DFT results

Task: estimate the r²SCAN result for LaBiIn2O6 (#31).
Answer: energy of mixing from BiInO3 and LaInO3 in the Pnma structure 5.195 meV/atom